First-principles data

Crystal  Symmetry  Case  Method  Result
Li3MnNb4O12 (-111) surface  P1, no. 1  -  r2SCAN  surface energy 1.1 J/m²
CaLaAlO4  I4mm  -  HSE06  net magnetic moment 0.0 μB per atom
SnPO3F (tin(II) monofluorophosphate)  P21/c, no. 14  -  G0W0 with spin-orbit coupling  calculated band gap 6.0 eV
FeLi2O4Ti  Cm, no. 8  -  r2SCAN  formation energy -2.5 eV per atom
Cl12Mn5Na  C2/m, no. 12  -  r²SCAN+U+rVV10  volume 23 Å³ per atom
AlCuS4Zn2  I-42m, no. 121  -  r2SCAN  formation energy -1.0 eV per atom
Be3N2  P63/mmc  -  r2SCAN  net magnetic moment 0.0 μB per atom
Rb2WS4 (rubidium tetrathiotungstate)  Pnma, no. 62  (210) surface plane  r²SCAN+rVV10  surface energy 0.3 J/m²
phenacite (beryllium silicate)  -  -  r2SCAN  electronic permittivity 2.74
La2MgNiO6  R-3, no. 148  -  the RPA on the volume (on r²SCAN's orbitals)  volume by the RPA 11.44 Å³ per atom
Ga2SbP  I-42d  (110) surface  r²SCAN+rVV10  ionization potential 5.1 eV
CaCo2Si2  I4/mmm  -  r²SCAN+DMFT at 600 K with a fixed double counting  magnetic ions' share of the states at the poorer edge of the gap by DMFT, taken as 0 if there is no gap or a wide band sets it 0.00 %
Cl5KNa4  R-3m, no. 166  -  r²SCAN+rVV10  bulk modulus 27 GPa
Co3Ga2V3  Pn-3m, no. 224  -  r2SCAN  volume 12 Å³ per atom
AgIn5S8  Pmma  no spin  r2SCAN  shear modulus 23.9 GPa; Young's modulus 64.5 GPa
B10Cs2Na2O17  C2/c, no. 15  -  r²SCAN+rVV10  shear modulus 27 GPa; Young's modulus 67 GPa